Mo4VSTe9 in Cm / hybrid DFT (HSE06) (remark: doubtful: it includes the strain energy of another functional's geometry) / E_f -0.36 eV atom⁻¹
TiPt2Se6 in #12 / r²SCAN+D3(BJ) / ρ 7.497 g/cc / nearest-neighbor distance averaged over all atoms 2.517 angstrom / lattice parameter a 12.11 angstrom / b-axis length 3.651 angstrom / lattice constant c 10.22 angstrom / β (conventional cell) 116.6 degrees
Zr4BN3 in Pm-3m, at 8 GPa / DFT (PBEsol) / V/N 11.9 Å³/atom
Hg3Zn5S6Te2 in #156 / PET-OMAD-S (machine-learned potential) / compression modulus 60 GPa